Computed values

1. GaH5K2 (P4/mmm): MS2 orientationally averaged effective hole mass (harmonic average) 0.794 m_e
2. Ga2In2N5Sc (Imm2): DFT (r2SCAN) orientationally averaged effective hole mass (harmonic average) 0.621 m_e
3. ordered Sc0.5In0.5N (R3m): DFT (r2SCAN) orientationally averaged effective hole mass (harmonic average) 0.495 m_e
4. La2O6PbSr (R-3): r²SCAN+rVV10 orientationally averaged effective hole mass (harmonic average) 1.112 m_e